DFT results

At the DFT-PBEsol level, tetragonal C5 Nb1 Si4 in I-4 shows a DOS near E_F (about ±0.2 eV) of 0.346 states/eV per atom, a VRH shear modulus G of 97.90 GPa, a Young's modulus E in the Hill approximation of 253.9 GPa, a single-crystal elastic constant C11 of 302.0 GPa, a single-crystal elastic constant C12 of 150.8 GPa and a single-crystal elastic constant C13 of 163.7 GPa.
According to r2SCAN-L, Ca2CuIn in P4/mmm has a DOS near E_F (about ±0.2 eV) of 0.684 states/eV per atom.